Computed values

| crystal | system | method | result |
|---|---|---|---|
| intermediate in the aqueous cleavage of the Si-O bond of Si(OH)3-OH by F⁻ | 4 further explicit waters, etchant at 1 mol/L, associative path; at this point: adduct | ωB97M-V/SMD//B3LYP-D4 | Si–O(leaving group) Wiberg bond index 0.70; IAO-derived charge of the silicon center 1.90 e; intrinsic atomic orbital (IAO) charge of the departing oxygen -0.93 e; WBI(Si–F, new bond) 0.45 |
| second intermediate in the aqueous cleavage of the Si-O bond of Si(CH3)2(OH)-OH (a cluster model of a low-k organosilicate) by water | 3 further explicit waters, in pure water, associative path; at this point: adduct | ωB97M-V/SMD//B3LYP-D4 | Si–O(leaving group) Wiberg bond index 0.60; IAO-derived charge of the silicon center 1.66 e; intrinsic atomic orbital (IAO) charge of the departing oxygen -0.84 e |